With r2SCAN+D4, we obtain for monoclinic BiIBr2 (space group No. 12) (remark: or more) an effective hole mass mh* along the direction of largest mass of 50 m_0.

Calculations on trigonal In3Se3Br (space group No. 156) with r2SCAN+rVV10 yield an effective hole mass mh* along the direction of largest mass of 2.64 m_0, an energy separation between the highest and second-highest valence bands at the VBM k-point of 0.75 eV, a minimum interband spacing to the next-higher band over near-edge electron states of 0.96 eV, a closest approach in energy of the top valence band to the next lower band around the VBM of 0.61 eV and a mean in-plane effective mass of electrons me* of 0.16 m_0.